Compound	Symmetry	System	Functional	Remark	Result
Y4SnTe4	C2/m, monoclinic	+1.5% biaxial (100) strain at constant perpendicular cell length	MACE-MPA-0 (machine-learned potential)	-	strain energy 3.661 meV per atom; direction-averaged in-plane stress σip (positive for tension) 1.143 GPa
CoNi4Si10	C2/m, monoclinic	-1% uniaxial strain parallel to [001]	PET-OMat-S (machine-learned potential)	-	strain energy 0.658 meV per atom; uniaxial stress σ (positive in tension) -1.611 GPa
VCo3	Pm-3m, cubic	under biaxial strain of +3% in the (111) plane	MEAM (force field)	-	strain energy 17.47 meV per atom; direction-averaged in-plane stress σip (positive for tension) 7.914 GPa
Mg2MoInO6	R3, rhombohedral	under biaxial strain of +2% in the (0001) plane	MACE-MPA-0 (machine-learned potential)	-	strain energy 7.898 meV per atom; direction-averaged in-plane stress σip (positive for tension) 5.380 GPa
Ga2SeTe2	Imm2, orthorhombic	+2.25% [100] uniaxial strain, lateral dimensions fixed	PBEsol	-	strain energy 2.858 meV per atom; uniaxial stress σ (positive in tension) 1.490 GPa
GaBPAs	R3m	-1.2% biaxial strain in the (0001) plane	r²SCAN	-	strain energy 3.866 meV per atom; direction-averaged in-plane stress σip (positive for tension) -3.077 GPa
A15 Nb3Si	Pm-3n, cubic	under biaxial strain of -2.25% in the (001) plane	OFR2	doubtful	strain energy 18.25 meV per atom
Ba3Mg2Cu2Bi4	P-3m1, trigonal	under biaxial strain of -1% in the (0001) plane	SevenNet-l3i5+D3(BJ) (machine-learned potential)	-	strain energy 1.458 meV per atom; direction-averaged in-plane stress σip (positive for tension) -0.750 GPa
Ta2Co	I4/mcm, tetragonal	under biaxial strain of -2% in the (110) plane	EAM (force field)	-	strain energy 10.38 meV per atom; direction-averaged in-plane stress σip (positive for tension) -5.427 GPa
Au2CuAgIn4Te8	Amm2, orthorhombic	under biaxial strain of +2% in the (001) plane	N12	-	strain energy 3.293 meV per atom; direction-averaged in-plane stress σip (positive for tension) 0.854 GPa
Ca2MoO5	C2, monoclinic	under biaxial strain of -1.5% in the (001) plane	SevenNet-0 (machine-learned potential)	-	strain energy 2.362 meV per atom; direction-averaged in-plane stress σip (positive for tension) -1.633 GPa
Ta6Mo	I4/mmm, tetragonal	under biaxial strain of -4.5% in the (110) plane	EAM (force field)	-	strain energy 81.40 meV per atom; direction-averaged in-plane stress σip (positive for tension) -17.77 GPa
YBiO2Se	Cmcm	+2.4% biaxial strain in the (100) plane, other dimensions held	PET-OMAD-S (machine-learned potential)	-	strain energy 11.24 meV per atom; direction-averaged in-plane stress σip (positive for tension) 4.170 GPa
C6H6N4O2	P-1	-3% biaxial strain in the (001) plane	rVV10	-	strain energy 1.627 meV per atom; direction-averaged in-plane stress σip (positive for tension) -0.964 GPa
Mg3BN3 (magnesium boron nitride)	P4/mmm, tetragonal	+1.5% uniaxial strain parallel to [001]	MS1	-	strain energy 1.789 meV per atom; uniaxial stress σ (positive in tension) 3.869 GPa
Fe5Co2	C2/m, monoclinic	+3% uniaxial strain parallel to [010]	MACE-MPA-0 (machine-learned potential)	-	strain energy 5.261 meV per atom; uniaxial stress σ (positive in tension) 4.614 GPa
MgZnSSe	R3m, rhombohedral	+2% biaxial (10-10) strain at constant perpendicular cell length	CHGNet 0.3.0+D3(BJ) (machine-learned potential)	-	strain energy 5.913 meV per atom; direction-averaged in-plane stress σip (positive for tension) 2.076 GPa
Sr3SnTe4	Pmm2, orthorhombic	+1% uniaxial strain parallel to [001]	r²SCAN	-	strain energy 0.483 meV per atom; uniaxial stress σ (positive in tension) 0.440 GPa
Bi2SbS2	C2/m, monoclinic	+4.5% biaxial (001) strain at constant perpendicular cell length	r²SCAN	-	strain energy 20.44 meV per atom; direction-averaged in-plane stress σip (positive for tension) 2.236 GPa
KRb3Li4Te4	I4mm, tetragonal	under biaxial strain of -1.5% in the (001) plane	PET-MAD-S 1.6+D3(BJ) (machine-learned potential)	-	strain energy 1.547 meV per atom; direction-averaged in-plane stress σip (positive for tension) -0.548 GPa
2H-strontium nickelate	-	+1.5% uniaxial strain parallel to [1-100]	PET-OMat-S+D3(BJ) (machine-learned potential)	-	strain energy 1.312 meV per atom; uniaxial stress σ (positive in tension) 2.340 GPa
InGa6P4Sb3	Cm	+1.5% uniaxial strain along [010]	PBEsol	-	strain energy 1.527 meV per atom; uniaxial stress σ (positive in tension) 1.419 GPa
akimotoite (magnesium metasilicate)	R-3, rhombohedral	-1.5% uniaxial strain parallel to [1-100]	PET-OMAD-S (machine-learned potential)	-	strain energy 2.309 meV per atom; uniaxial stress σ (positive in tension) -5.550 GPa
α-Bi2O3	P21/c	+3% biaxial strain in the (001) plane	PBEsol	-	strain energy 10.01 meV per atom; direction-averaged in-plane stress σip (positive for tension) 3.111 GPa
Sr4Zr3O10	I4/mmm, tetragonal	+2% uniaxial strain parallel to [100]	rigid-ion Morse (force field)	-	strain energy 5.718 meV per atom; uniaxial stress σ (positive in tension) 5.891 GPa
Nb	Im-3m	+1.6% biaxial strain in the (110) plane, other dimensions held	GFN1-xTB (tight binding)	-	strain energy 7.842 meV per atom; direction-averaged in-plane stress σip (positive for tension) 3.064 GPa
Pt6GaGe	I-42m, tetragonal	under biaxial strain of +1.6% in the (001) plane	PET-OMat-S (machine-learned potential)	-	strain energy 3.870 meV per atom; direction-averaged in-plane stress σip (positive for tension) 2.086 GPa
CdSnO2	Pmn21	-0.75% uniaxial strain along [010]	r2SCAN+rVV10	-	strain energy 0.195 meV per atom; uniaxial stress σ (positive in tension) -0.312 GPa
TiCr2	Fd-3m, cubic	-1.2% uniaxial strain parallel to [111]	PET-OMAD-S (machine-learned potential)	-	strain energy 0.946 meV per atom; uniaxial stress σ (positive in tension) -1.882 GPa
SiS (silicon monosulfide)	Cmc2_1, orthorhombic	+1.5% uniaxial strain parallel to [100]	HSE06+D3(BJ)	-	strain energy 2.643 meV per atom; uniaxial stress σ (positive in tension) 2.595 GPa
Zr6CrSb2	P-62m, hexagonal	-1% uniaxial strain parallel to [1-100]	PET-OMat-S (machine-learned potential)	-	strain energy 0.638 meV per atom; uniaxial stress σ (positive in tension) -1.042 GPa
CoPt3Al12	P4/mmm, tetragonal	under biaxial strain of -2.25% in the (001) plane	MS1	doubtful	strain energy 13.72 meV per atom